Calculated properties

Calculations on Tl₃CuNb₂Se₁₂ in P2₁/c (structure from r2SCAN with the rVV10 vdW correction) with G₀W₀@HSE06 yield a computed band gap of 1.9 eV.
Calculations on Ag₂CdF₆ in P1̄ with hybrid DFT (HSE06) yield a computed band gap of 2.9 eV.
Calculations on cesium diuranate in C2/m with GW (G₀W₀@r²SCAN) yield a computed band gap of 3.7 eV.
With GW (G₀W₀@r²SCAN), we obtain for BiRhSe in P213 a computed band gap of 0.6 eV.
With hybrid DFT (HSE06), we obtain for CoGaRhO₄ in P4₁22 a computed band gap of 2.7 eV.
Calculations on BiGa₂IrO₈ in Cmmm with DFT (r2SCAN) yield a computed band gap of 0.6 eV.
With G₀W₀@PBE, we obtain for copper thiophosphate in Pmn2₁ (geometry: r2SCAN) a computed band gap of 2.1 eV.
Calculations on yttrium orthovanadate in I4₁/amd (geometry: r2SCAN) with G₀W₀@r²SCAN, plus r²SCAN's shift by spin-orbit coupling yield a computed band gap of 5.0 eV. In experiments on it, the band gap is 3.7 eV (host lattice of activated phosphor).